Calculated properties

## CaLa2Pd2 in P4/mbm, neutral Ca vacancy, 30-atom cell, from the pure elements
DFT-PBEsol results
energy of formation: 1.26 eV

## AuRh₂Ba₅ in Fmmm, No. 69, neutral Rhᵢ, 32-atom cell, from the pure elements
DFT-PBEsol results
energy of formation: 0.66 eV